Computed values

Crystal, Space group, Case, Method, Remark, Result, observed
CsPbF3, R3c, -, r²SCAN+rVV10, -, magnetic moment 0.00 μ_B/atom, -
SnIrTe, "P213, No. 198", -, "r²SCAN, intrinsic part, bands filled at 300 K", -, spin-Hall conductivity (SHC) at the r²SCAN level 668 ħ/e S/cm; r2SCAN spin Hall conductivity with spin polarization parallel to the spin current 35 ħ/e S/cm, -
Ti3Ta4W12Ru4Os4Sn3, "Cmmm, No. 65", -, r²SCAN, -, shear modulus G 138 GPa; modulus of elasticity in tension 355 GPa, -
Li4CuAgSb2, "P-4m2, No. 115", -, r²SCAN, -, magnetic moment 0.00 μ_B/atom, -
La2TiNbO3N3, "P21, No. 4", -, HSE, -, calculated direct band gap 2.27 eV; calculated energy gap including spin-orbit interaction 2.22 eV; D_calc 6.65 g/cm³; ΔE vs. competing phases 17 meV per atom, -
Cs8Rb2Hf5O2F30, "P-1, No. 2", -, r²SCAN+rVV10, -, D_calc 5.34 g/cm³; ΔE vs. competing phases 113 meV per atom; cohesive energy of the solid 5.05 eV/atom, -
K2(NO3)(N3), P-421m, -, r²SCAN+rVV10, -, magnetic moment 0.00 μ_B/atom, -
TaNb5Sn2, "P-4m2, No. 115", -, r²SCAN, -, magnetic moment 0.00 μ_B/atom, -
CsKAs, "R-3m, No. 166", -, r²SCAN, -, formation energy from the elements -0.49 eV/atom, -
alpha-Al2O3, R-3c, "temperature: 300, grain: 20", HSE, -, "BTE-calculated κ_latt in the direction of easiest heat flow at 300 K (DFT-HSE06) 38.65 W m-1 K-1; average isotopically pure lattice thermal conductivity at 300 K (BTE, HSE06) 36.38 W m-1 K-1; 4ph share of the total scattering rate of heat-carrying phonons at 300 K (HSE06 phonon BTE) 3.1 %; phonon mean free path at 50% cumulative lattice thermal conductivity at 300 K (BTE, HSE06) 50.8 nm; κ_L along a at 300 K (HSE06, BTE) 35.16 W m-1 K-1; lattice thermal conductivity along the b axis at 300 K from the Boltzmann transport equation with HSE06 35.16 W m-1 K-1", "thermal conductivity 0.3 W/(cm K), or 30 W/(m K) (corundum, in the basal plane, 298 K)"
KYTe2, "R-3m, No. 166", -, "r²SCAN, without spin-orbit coupling", -, m_e* 0.53 mₑ, -
InAl3O6, "Pna21, No. 33", (011) surface, r²SCAN, may be polar, surface energy σ 1.28 J m-2, -